r2SCAN-L predicts that CaF2 [Pnma] has a calculated largest eigenvalue gap in the neighborhood of the Fermi level of 8.011 eV and a calculated energy gap between occupied and unoccupied states of 8.011 eV. In the lab, CaF2 (Fm-3m) shows a band gap of 11.92 eV.
SevenNet-0 (machine-learned potential) predicts that SrRh2SiAs [I4mm, tetragonal] has a ΔEf of -0.9 eV per atom.
r2SCAN+D3(BJ) predicts that antimony replacing selenium (site 2 of 3) in Cd2Zn4S3Se3 [Pm, monoclinic] (1 of 6 replaced) (remark: doubtful) has a calculated largest eigenvalue gap in the neighborhood of the Fermi level of 0.561 eV.
HSE06 predicts that La3Pd [Pnma, orthorhombic] (remark: doubtful: it includes the strain energy of another functional's geometry) has a ΔEf of -0.5 eV per atom.
BEEF-vdW gives TiV2 (110) [I4/mmm, tetragonal] (thickness t = 10.7 Å) (remark: doubtful: it includes the strain energy of another functional's geometry) a γ_surf of 2.3 J/m^2.
r2SCAN predicts that Ga substituting for Pt in L12 PtNi3 [Pm-3m] (1 in 8) has a lattice parameter along the a axis of 3.616 angstrom, a mean dopant–neighbour distance over the 12 closest atoms of 2.540 angstrom and an atomic volume change ΔΩ/Ω0 of -0.529 %.
MACE-MPA-0 (machine-learned potential) gives Sr4Pb4Si3Ge [Pm, monoclinic] a B0 of 39 GPa.
PBEsol predicts that RbK2Cl3 [Immm, orthorhombic] has a mean clamped-ion dielectric constant of 2.388 and a polarization-averaged long-wavelength refractive index of 1.545.
PBEsol+DMFT gives a neutral manganese vacancy defect (next to 11 Mn and 1 Si) in Mn8Si [I4/mmm, tetragonal] (27-atom simulation cell) a maximum dynamically screened moment of a d shell in the paramagnetic state of 1.374 μB and a highest instantaneous on-site magnetic moment of the d electrons of 2.380 μB.
HSE06 predicts that a slab model of the (101) surface of TaAu (≈12-Å-thick layer, film plane {111} in the underlying cubic frame) has a DOS within ~0.2 eV of EF of 0.520 states/eV per atom.
PBEsol predicts that a neutral aluminum vacancy defect (13-fold site) in Ir3Al4 [R-3m, rhombohedral] (28-atom simulation cell) has a DOS within ~0.4 eV of EF of 0.423 states/eV per atom.
AM05 predicts that a neutral silicon vacancy defect (next to 4 C) in Si2C (disilicon carbide) [I-4m2, tetragonal] (54-atom simulation cell) has a DOS within ~0.4 eV of EF of 0.183 states/eV per atom.
PBEsol gives MoRuAl4 [Cmmm, orthorhombic] a lowest zone-center optical phonon frequency (negative if imaginary) of -90.66 1/cm.
HSE06 gives CaTi2Ga4 (100) [I4/mmm, tetragonal] (thickness t = 3.4 Å) a work function of 4.5 eV.
SevenNet-l3i5 (machine-learned potential) gives Al8N4As3P [Cm, monoclinic] a B0 of 90 GPa.
SevenNet-l3i5 (machine-learned potential) predicts that a neutral iridium interstitial in Ti2Ir2Au [P4/mbm, tetragonal] (30 atoms per supercell, pure elements as reference) has a formation enthalpy of 2.3 eV.
r2SCAN gives Sc3RuCo2Sn3 (10-10) [P-62m, hexagonal] (thickness t = 19.2 Å) (remark: doubtful: it includes the strain energy of another functional's geometry) a γ_surf of 1.6 J/m^2.
LDA gives bismuth replacing lead in PbHg3Te4 [P-43m, cubic] (1 of 4 replaced) (remark: doubtful) an energy of substitution of 0.5 eV.
HSE06 gives a neutral rubidium vacancy defect in RbK3Au2P2 [Pm, monoclinic] (32 atoms per supercell, pure elements as reference) (remark: doubtful: it includes the strain energy of another functional's geometry) a formation enthalpy of 1.3 eV.
PBEsol predicts that Al substituting for Ge in a sheet of GeSe (6.25% Al) has a total magnetic moment per cell of 1 μB and a largest atomic spin magnetic moment of 0.227 μB.
LAK gives an isolated sheet of BiSbTe2Se (remark: doubtful) a VBM depth below vacuum of 5.4 eV.
AM05 gives Y5HfN6 [C2/m] a DOS within ~0.4 eV of EF of 0.127 states/eV per atom.
LDA+U predicts that the (010) surface of CdNiF4 [Cmmm] (10.4 Å film) has a largest atomic spin magnetic moment of 1.757 μB.
TM gives BiSbSe2Te [P2_1/m, monoclinic] (remark: doubtful) a harmonic average of the effective mass of holes over crystal directions of 0.660 m_e.